First-principles data

compound	symmetry	theory	theoretical E_gap [eV]
orthorhombic MoF6	-	HSE06	5.85
MgHgSe2	P21/m	HSE06	1.36
CH3KN2O	Pbca	HSE06	6.06
Li3CuP3	C2/m	r2SCAN	0.00